Simulation summary

At the r2SCAN + spin-orbit coupling level, Hg<sub>2</sub>CdS<sub>3</sub> (Cmc2<sub>1</sub>) shows a valence-band spin splitting of 0.00 meV, a valence-band spin-splitting coefficient α of 0.14 eV Å, a conduction-band spin splitting of 0.00 meV and a conduction-band spin-splitting coefficient α of 0.07 eV Å.
According to r2SCAN + spin-orbit coupling, Fr2AgAs (Cmcm) has a valence-band spin splitting of 0.00 meV, a valence-band spin-splitting coefficient α of 0.00 eV Å, a conduction-band spin splitting of 0.00 meV and a conduction-band spin-splitting coefficient α of 0.00 eV Å.
At the r2SCAN + spin-orbit coupling level, RbSrZnBr<sub>5</sub> (C2/c) shows a valence-band spin splitting of 0.00 meV, a valence-band spin-splitting coefficient α of 0.00 eV Å, a conduction-band spin splitting of 0.00 meV and a conduction-band spin-splitting coefficient α of 0.00 eV Å.
According to r2SCAN + spin-orbit coupling, C<sub>12</sub>H<sub>8</sub>CaN<sub>2</sub>O<sub>6</sub> (P2<sub>1</sub>/c) has a valence-band spin splitting of 0.00 meV, a valence-band spin-splitting coefficient α of 0.00 eV Å, a conduction-band spin splitting of 0.00 meV and a conduction-band spin-splitting coefficient α of 0.00 eV Å.
According to r2SCAN + spin-orbit coupling, PtSiSb (P2<sub>1</sub>/c) has a valence-band spin splitting of 0.00 meV, a valence-band spin-splitting coefficient α of 0.00 eV Å, a conduction-band spin splitting of 0.00 meV and a conduction-band spin-splitting coefficient α of 0.00 eV Å.
According to r2SCAN + spin-orbit coupling, Ca<sub>2</sub>AlVO<sub>6</sub> (C2/m) has a valence-band spin splitting of 0.00 meV, a valence-band spin-splitting coefficient α of 0.00 eV Å, a conduction-band spin splitting of 0.00 meV and a conduction-band spin-splitting coefficient α of 0.00 eV Å.
According to r2SCAN + spin-orbit coupling, Cu2Zn3(AsO4)4 (P1) has a valence-band spin splitting of 7 meV and a conduction-band spin splitting of 1 meV.
According to r2SCAN + spin-orbit coupling, CaScAsO (Pmma) has a valence-band spin splitting of 0.00 meV, a valence-band spin-splitting coefficient α of 0.00 eV Å, a conduction-band spin splitting of 0.00 meV and a conduction-band spin-splitting coefficient α of 0.00 eV Å.
At the r2SCAN + spin-orbit coupling level, Na<sub>3</sub>Sc<sub>2</sub>SbTe<sub>6</sub> (C2/m) shows a valence-band spin splitting of 0.00 meV, a valence-band spin-splitting coefficient α of 0.00 eV Å, a conduction-band spin splitting of 0.00 meV and a conduction-band spin-splitting coefficient α of 0.00 eV Å.
According to r2SCAN + spin-orbit coupling, SbSeI (P2<sub>1</sub>/m) has a valence-band spin splitting of 0.00 meV, a valence-band spin-splitting coefficient α of 0.00 eV Å, a conduction-band spin splitting of 0.00 meV and a conduction-band spin-splitting coefficient α of 0.00 eV Å.
At the r2SCAN + spin-orbit coupling level, Tl<sub>2</sub>CaF<sub>4</sub> (I4/mmm) shows a valence-band spin splitting of 0.00 meV, a valence-band spin-splitting coefficient α of 0.00 eV Å, a conduction-band spin splitting of 0.00 meV and a conduction-band spin-splitting coefficient α of 0.00 eV Å.
At the r2SCAN + spin-orbit coupling level, Ba<sub>4</sub>N<sub>2</sub>IBr (R-3m) shows a valence-band spin splitting of 0.00 meV, a valence-band spin-splitting coefficient α of 0.00 eV Å, a conduction-band spin splitting of 0.00 meV and a conduction-band spin-splitting coefficient α of 0.00 eV Å.
At the r2SCAN + spin-orbit coupling level, KBaPO<sub>4</sub> (Pnma) shows a valence-band spin splitting of 0.00 meV, a valence-band spin-splitting coefficient α of 0.00 eV Å, a conduction-band spin splitting of 0.00 meV and a conduction-band spin-splitting coefficient α of 0.00 eV Å.
According to r2SCAN + spin-orbit coupling, Ag<sub>3</sub>Bi<sub>3</sub>SnS<sub>8</sub> (R-3m) has a valence-band spin splitting of 0.00 meV, a valence-band spin-splitting coefficient α of 0.00 eV Å, a conduction-band spin splitting of 0.00 meV and a conduction-band spin-splitting coefficient α of 0.00 eV Å.
At the r2SCAN + spin-orbit coupling level, Sc(NH<sub>3</sub>)<sub>2</sub>Cl<sub>3</sub> (P-1) shows a valence-band spin splitting of 0.00 meV, a valence-band spin-splitting coefficient α of 0.00 eV Å, a conduction-band spin splitting of 0.00 meV and a conduction-band spin-splitting coefficient α of 0.00 eV Å.
According to r2SCAN + spin-orbit coupling, CaSiTeO6 (P-31c) has a valence-band spin splitting of 0.00 meV, a valence-band spin-splitting coefficient α of 0.00 eV Å, a conduction-band spin splitting of 0.00 meV and a conduction-band spin-splitting coefficient α of 0.00 eV Å.
According to r2SCAN + spin-orbit coupling, Rb5SiO4(OH) (C2/m) has a valence-band spin splitting of 0.00 meV, a valence-band spin-splitting coefficient α of 0.00 eV Å, a conduction-band spin splitting of 0.00 meV and a conduction-band spin-splitting coefficient α of 0.00 eV Å.
At the r2SCAN + spin-orbit coupling level, PbZrO<sub>3</sub> (P4mm) shows a valence-band spin splitting of 10 meV, a valence-band spin-splitting coefficient α of 0.32 eV Å, a conduction-band spin splitting of 36 meV and a conduction-band spin-splitting coefficient α of 0.57 eV Å.
At the r2SCAN + spin-orbit coupling level, TlPaWO<sub>6</sub> (Imma) shows a valence-band spin splitting of 0.00 meV, a valence-band spin-splitting coefficient α of 0.00 eV Å, a conduction-band spin splitting of 0.00 meV and a conduction-band spin-splitting coefficient α of 0.00 eV Å.
According to r2SCAN + spin-orbit coupling, hexagonal ZnIn<sub>2</sub>S<sub>4</sub> (P-3m1) has a valence-band spin splitting of 0.00 meV, a valence-band spin-splitting coefficient α of 0.00 eV Å, a conduction-band spin splitting of 0.00 meV and a conduction-band spin-splitting coefficient α of 0.00 eV Å.
At the r2SCAN + spin-orbit coupling level, YSc(AsO<sub>4</sub>)<sub>2</sub> (I-4m2) shows a valence-band spin splitting of 0.00 meV and a conduction-band spin splitting of 0.00 meV.
According to r2SCAN + spin-orbit coupling, Hg(PF<sub>6</sub>)Cl (C2) has a valence-band spin splitting of 8 meV, a conduction-band spin splitting of 9 meV and a conduction-band spin-splitting coefficient α of 0.32 eV Å.
At the r2SCAN + spin-orbit coupling level, Ag<sub>5</sub>Au<sub>3</sub>S<sub>4</sub> (P1) shows a valence-band spin splitting of 15 meV, a valence-band spin-splitting coefficient α of 0.14 eV Å and a conduction-band spin splitting of 27 meV.
According to r2SCAN + spin-orbit coupling, CsTe<sub>4</sub> (P2<sub>1</sub>/c) has a valence-band spin splitting of 0.00 meV, a valence-band spin-splitting coefficient α of 0.00 eV Å, a conduction-band spin splitting of 0.00 meV and a conduction-band spin-splitting coefficient α of 0.00 eV Å.